According to HSE06 hybrid DFT, Cd2Be3Se5 (I-4m2) has a calculated direct band gap of 2.744 eV and a hole conductivity effective mass (directional harmonic mean) of 0.369 mₑ.
At the HSE06 hybrid DFT level, BaGe7P10 (P1) (on the lattice of BaSi7P10) shows a calculated direct band gap of 1.347 eV.
At the HSE06 hybrid DFT level, ordered ScIn0.5Ga0.5O3 (R3) (+0.75% uniaxial deformation along [11-20]) shows a calculated direct band gap of 4.871 eV.
At the DD-RSH-CAM+SOC level, C2H18ZnN2O12S2 (P-1) (at a pressure of 1 GPa) shows a calculated direct band gap of 10.57 eV.
At the rev-vdW-DF2 level, SeO2 (Pmc21) ((010) biaxial strain, ε = +1%) (remark: doubtful: it relaxed to a cell whose proportions differ from the given one's by over 8%) shows a calculated direct band gap of 3.524 eV.
According to rev-vdW-DF2, GeAt2 (P63mc) has a calculated direct band gap of 1.214 eV.
According to DFT (PBEsol), Ag2MgSnSTe3 (Cc) (on the lattice of Ag2CdSnSTe3) (remark: doubtful: the gap is so narrow that the bands may be crossed or inverted) has a calculated direct band gap of 0.117 eV.
When AlP (zincblende, F-43m) is measured, the smallest direct gap is 3.62 eV (298 K). According to DFT-LDA, wurtzite AlP (P63mc) has a calculated direct band gap of 2.338 eV.
According to DFT-LDA, LiIn5S4Se4 (P-42m) (+2% uniaxial deformation along [110]) has a calculated direct band gap of 0.941 eV.
According to HSE06+D3(BJ), Hf3PtSe8 (P-3m1) ((0001) biaxial strain, ε = -1.5%) has a calculated direct band gap of 1.799 eV.
At the DFT (PBEsol) level, AgHf2N3 (P-3m1) shows a calculated direct band gap of 1.957 eV.
At the rVV10 level, CuGa4AlTe8 (P-42m) (+3% uniaxial strain along [001]) shows a calculated direct band gap of 0.273 eV.
According to HSE06 hybrid DFT, SnSiO4 (Cmmm) has a calculated direct band gap of 4.015 eV.
According to HISS, Na2TiN2 (P-3m1) (on the lattice of Cu2TiN2) has a calculated direct band gap of 1.417 eV, a Hill-averaged Poisson ratio of 0.263, a longitudinal sound velocity v_l (polycrystalline) of 7.805 km s⁻¹, an isotropic aggregate V_S of 4.426 km s⁻¹ and an elastic-constant Debye temperature T_D of 678.2 K.
According to HSE06 hybrid DFT, Na6O2ClBr (Cmmm) has a calculated direct band gap of 3.409 eV.
According to r2SCAN meta-GGA, LiHg2AlSe4 (I-4) has a calculated direct band gap of 1.398 eV.